DFT results

a-InGaZnO$_4$ (cooling rate 3 K/ps), H atom (neighbours In at 1.84 Å (which has 3 O), In at 1.96 Å (5 O); nearest O at 2.65 and 2.68 Å) at an O vacancy holding two H (charge +2; as one H on metal and a hydroxyl; the missing O was bonded to 2 In and 1 Zn; nearest metals In at 2.1 Å, Zn at 2.1 Å, In at 2.2 Å, Ga at 2.9 Å and Zn at 3.4 Å) by HSE06 on r2SCAN geometries (remark: such values missed their lab check, which had only other elements; a learned potential made the glass) → electric quadrupole coupling constant C_Q of the ²H nucleus 0.062 MHz, EFG asymmetry parameter η 0.22